DFT results

Q: What does DFT-HSE06 give for trigonal BaMgAg2V2O8 (space group P-3)?
A: The calculated E_g (direct) is 4.660 eV and the harmonic average of the effective mass of holes over crystal directions is 2.096 m_0.

Task: estimate the DFT-PBEsol result for Cs2NaNF6 (space group Fm-3m) (remark: doubtful).
Answer: harmonic average of the effective mass of holes over crystal directions 6.976 m_0

Q: What does DFT-PBEsol give for orthorhombic tantalum ruthenium silicide (TaRuSi) (space group Pnma)?
A: The E_f is -0.7 eV/atom.

Task: estimate the MACE-MPA-0 (machine-learned potential) result for Pb4TaNbO9 (space group P3c1).
Answer: atomic volume 17 Å3/atom

Task: estimate the DFT-r2SCAN result for tetragonal intermetallic Ti3Ga (space group I4/mmm) (+2% (001) biaxial strain).
Answer: lattice parameter a 3.977 Å, cell parameter along the c axis 8.396 Å, ρ_calc 5.335 g cm⁻³, average distance from each atom to its closest neighbor 2.812 Å, smallest first-neighbour distance of titanium 2.812 Å and distance from titanium to the furthest atom in its first coordination sphere 2.891 Å

Task: estimate the PET-OMat-S (machine-learned potential) result for YLu2Sc3Pd6 (space group Immm) (-0.5% uniaxial strain along [001]).
Answer: strain energy per atom 0.120 meV per atom and uniaxial normal stress (compression negative) -0.399 GPa

Q: What does DFT-PBEsol give for monoclinic magnesium gallium fluoride (MgGaF5) (space group C2/c) (-1.2% (100) biaxial strain)?
A: The harmonic average of the effective mass of holes over crystal directions is 3.546 m_0, the strain energy per atom is 2.472 meV per atom and the average in-plane stress (σ_xx + σ_yy)/2 (tensile > 0) is -2.635 GPa.

Task: estimate the DFT-PBEsol result for Zr2MnPt9 (space group P4/mmm).
Answer: DOS within ~0.4 eV of E_F 0.526 states/eV per atom, DOS spin polarization near E_F 21.95 %, Voigt–Reuss–Hill shear modulus 104.7 GPa, E_Hill 275.2 GPa, elastic stiffness c11 345.9 GPa and elastic stiffness c12 197.2 GPa